Mn-Ga compound MnGa$_{2}$ [P4/mmm] by r2SCAN+rVV10 -> magnetic moment 0.0 Bohr magnetons per atom